First-principles data

* ScTi2B6 (R-3m), (01-12) surface: r²SCAN surface energy 3.26 J/m²